According to optB88-vdW//rev-vdW-DF2, the reaction NH3* + O* → NH2* + OH* on Ru(0001) precovered with 5.9 O per nm² (1.02 nm² cell) (remark: the same calculation in rev-vdW-DF2 missed its lab check on clean surfaces' barriers) has an activation energy relative to the separately adsorbed reactants of 1.27 eV, a reverse Ea relative to isolated adsorbed products of 0.37 eV and a transition-state destabilisation relative to the clean surface, both energies referenced to the gas (positive = less stable) of 0.44 eV.